DFT results

[r2SCAN+D3(BJ)] HRhO2 [Pmn2_1] (remark: without LO-TO splitting): ω_max(Γ) = 3670 1/cm